First-principles data

Zn2MgTe3(100) slab (#119), 6.5 Å thick / MS0 / electron affinity 3.39 eV